{"compound": "indium vanadium oxide (InVO4)", "space_group": "Cmcm", "method": "HSE06", "electronic permittivity": 3.67, "refractive index": 1.92, "birefringence": 0.053, "reflectance below the gap": 0.099, "electronic polarisability [Å³ per formula unit]": 9.14}
{"compound": "CaTeF6", "space_group": "Fm-3m", "method": "r²SCAN", "remark": "has imaginary modes", "electronic permittivity": 2.12, "ionic permittivity": 4.51, "refractive index": 1.46, "birefringence": 0.000, "reflectance below the gap": 0.035, "electronic polarisability [Å³ per formula unit]": 10.6}
{"compound": "Ge2OF4", "space_group": "Cc", "method": "r2SCAN and r2SCAN+rVV10", "electronic permittivity": 2.40, "ionic permittivity": 3.78, "refractive index": 1.55, "birefringence": 0.043, "reflectance below the gap": 0.046, "electronic polarisability [Å³ per formula unit]": 8.67}
{"compound": "NiSbBO5", "space_group": "C2/c", "method": "r2SCAN+U and HSE06", "remark": "has imaginary modes", "electronic permittivity": 3.75, "refractive index": 1.94, "birefringence": 0.110, "reflectance below the gap": 0.102, "electronic polarisability [Å³ per formula unit]": 9.11, "highest polar longitudinal frequency [cm-1]": 1036}
{"compound": "Mn3In2Sb3O14", "space_group": "C2/m", "method": "r2SCAN+U and HSE06", "remark": "has imaginary modes", "electronic permittivity": 4.17, "refractive index": 2.04, "birefringence": 0.071, "reflectance below the gap": 0.117, "electronic polarisability [Å³ per formula unit]": 31.8, "highest polar longitudinal frequency [cm-1]": 834}
{"compound": "GeSi2O6", "space_group": "C2/c", "method": "r²SCAN", "electronic permittivity": 2.41, "ionic permittivity": 2.11, "refractive index": 1.55, "birefringence": 0.052, "reflectance below the gap": 0.047, "electronic polarisability [Å³ per formula unit]": 9.58}
{"compound": "CuZrTiO5", "space_group": "P212121", "method": "HSE06", "electronic permittivity": 4.86, "refractive index": 2.20, "birefringence": 0.129, "reflectance below the gap": 0.141, "electronic polarisability [Å³ per formula unit]": 11.9}
{"compound": "ThOS", "space_group": "P4/nmm", "method": "r²SCAN", "electronic permittivity": 6.70, "ionic permittivity": 18.0, "refractive index": 2.59, "birefringence": 0.082, "reflectance below the gap": 0.196, "electronic polarisability [Å³ per formula unit]": 8.37}